DFT results

Task: estimate the DFT-PBEsol result for a (010) slab of Fe2P2O7 [P2_1/c] (9.8 Å thick layer).
Answer: ionization potential 4.32 eV

Task: estimate the WC result for a sheet of InGeS3.
Answer: ionization potential 6.33 eV

Q: What does N12 give for a (0001) slab of NiGeO3 [R-3] (13.6 Å thick layer)?
A: The ionization potential is 5.20 eV.

Task: estimate the DFT-HSE06 result for a (001) slab of SnGe2 [Cmcm] (hydrogen-terminated film, 3.4 Å thick).
Answer: ionization potential 4.58 eV

Task: estimate the optB88-vdW result for a (001) slab of Sr2SnS3 [C2/c] (15.9 Å thick layer).
Answer: ionization potential 3.85 eV

Q: What does HISS give for a (010) slab of Cd3ZnS3Te [Cm] (10.3 Å thick layer)?
A: The ionization potential is 6.51 eV.

Task: estimate the r2SCAN+rVV10 result for a nanosheet of AlOCl [Pca2_1] (2-layer-thick film).
Answer: ionization potential 8.41 eV

Q: What does DFT-PBEsol give for a (001) slab of GdFeO3-type BiRhO3 (10.6 Å thick layer) (remark: doubtful: the cells may differ in a second way, such as a distortion that only some of them made, so their differences needn't come from the stated change)?
A: The ionization potential is 4.66 eV.

Q: What does DFT (LDA) give for a nanosheet of Mo2SSe2Te [Cm] (4-layer-thick film) (remark: doubtful)?
A: The ionization potential is 4.91 eV.

Task: estimate the DFT-HSE06 result for a nanosheet of W3Mo2S10.
Answer: ionization potential 6.23 eV

Task: estimate the DFT-HSE06 result for a (010) slab of Cs2LiSb [Cmcm] (17.5 Å thick layer).
Answer: ionization potential 2.48 eV

Task: estimate the HISS result for a (11-20) slab of In3GaTe4 [R-3m] (4.3 Å thick layer).
Answer: ionization potential 5.79 eV

Q: What does vdW-DF2 give for a (100) slab of orthorhombic AgInS2 (14.0 Å thick layer)?
A: The ionization potential is 6.03 eV.

Task: estimate the rev-vdW-DF2 result for the (001) surface of BaMgS2 [Pnma] (6.9 Å film).
Answer: ionization potential 5.89 eV

Q: What does DFT-PBEsol give for a (100) slab of InGa4Sb5 [I-4] (19.6 Å thick layer)?
A: The ionization potential is 4.74 eV.

Q: What does DFT-r2SCAN give for a (010) slab of IrF4 [Fdd2] (16.7 Å thick layer)?
A: The ionization potential is 7.44 eV.

Task: estimate the HSE06+D3 result for a nanosheet of WMoS3Se [P2/m] (layer number N = 1) (remark: doubtful).
Answer: ionization potential 5.84 eV

Q: What does sX-LDA give for a nanosheet of Mo2S3Te [Pmc2_1] (layer number N = 1) (remark: doubtful)?
A: The ionization potential is 6.47 eV.

Task: estimate the DFT-PBEsol result for a (11-20) slab of InAlO3 [R3c] (10.3 Å thick layer).
Answer: ionization potential 6.65 eV

Q: What does r2SCAN+D4 give for a (100) slab of GaAlNAs [Pmn2_1] (3.5 Å thick layer)?
A: The ionization potential is 5.75 eV.

Task: estimate the DFT-PBEsol result for a (11-20) slab of NaBC [P6_3/mmc] (7.0 Å thick layer).
Answer: ionization potential 3.08 eV

Task: estimate the HISS result for a (11-20) film of Ga4BP4Sb (about 8 Å thick (on the ordered crystal's own axes), with As for the outermost P).
Answer: ionization potential 5.25 eV

Task: estimate the optB88-vdW result for a sheet of Pt4S3Se5 [Cm] (2 layers) (remark: doubtful).
Answer: ionization potential 5.03 eV

Task: estimate the DFT-PBEsol result for a (100) slab of inverse perovskite Ba3GeO [Pnma] (3.8 Å thick layer).
Answer: ionization potential 2.25 eV

Q: What does DFT-PBEsol give for the (100) surface of AlGa2N3 [Cmc21] (4.7 Å film)?
A: The ionization potential is 5.60 eV.

Task: estimate the HISS+SOC result for a (110) slab of SrPbSe2 [P4/mmm] (15.4 Å thick layer).
Answer: ionization potential 4.59 eV

Q: What does HSEsol give for the (010) surface of BeCd2SeTe2 [Imm2] (8.5 Å film)?
A: The ionization potential is 5.54 eV.

Q: What does DFT-HSE06 give for Y replacing Sc (YSc) in a sheet of ScSe2 (1 in every 12 substituted)?
A: The ionization potential is 6.68 eV.

Task: estimate the DFT-HSE06 result for a (010) slab of Pb5SSe2Te2 [C2/m] (4.4 Å thick layer).
Answer: ionization potential 5.01 eV

Task: estimate the DFT-r2SCAN result for the (111) surface of vacancy-ordered double perovskite Rb2HfCl6 [Fm-3m] (17.5 Å film).
Answer: ionization potential 7.22 eV

Q: What does DFT-HSE06 give for a nanosheet of Li2OsCl6 [R-3] (2-layer-thick film)?
A: The ionization potential is 7.13 eV.

Q: What does HISS give for a (11-20) slab of Hg2Zn3Se2Te3 [R3m] (6.5 Å thick layer)?
A: The ionization potential is 6.05 eV.